Computed values

compound  case  functional  remark  infrared intensity (per cell, field normal to the surface) [km/mol]
OH-terminated α-cristobalite SiO2(101) with 4.9 single Si-OH groups per nm²  band of the O-H stretch of weakly hydrogen-bonded OH bonded to Si (the lower in wavenumber of 2 such; one mode per cell) at the reacting site before the step O-SiMe3* + HfCl4 → O-HfCl3* + SiMe3Cl (earlier: SiMe3(NMe2) binds at O-H and loses NMe2 as HNMe2), 1.6 nm² supercell  rev-vdW-DF2  not checked against measurements  13